DFT results

BaSr2AlO4F (space group I4/mcm) by AFQMC on the volume (with the RPA's size correction and r²SCAN's curve) → AFQMC bulk modulus 98 GPa, equilibrium volume V0 from auxiliary-field QMC 14.73 Å3/atom
K₂BaSrAs₂ (space group No. 31) by r²SCAN+rVV10 → mean atomic volume 34.9 Å3/atom
Ruddlesden-Popper Ba₂PbO₄ by HSE06 → calculated minimum direct energy gap 3.11 eV
SrHf(BO₃)₂ (space group No. 167) by HSE06 → calculated VBM–CBM gap 7.09 eV
HgWO₄ (space group No. 15) by r2SCAN → total magnetic moment per atom 0.00 μB/atom
Cr3OsO6(OH)2 (space group C2/m) by r2SCAN → enthalpy of formation -1.81 eV/atom
KAuF₄ (space group No. 140) by r2SCAN → ρ 5.07 g cm⁻³, decomposition energy (negative if stable) -123 meV/atom, atomisation energy per atom 3.26 eV/atom [measured: density = 5.07 g/cm³ (KBrF4 type, powder, X-ray density)]
Co₃Ni₃Pt₂ (space group No. 166) by r2SCAN → magnetic energy difference ΔE = E_other − EFM (lowest-energy other order) 107 meV per magnetic atom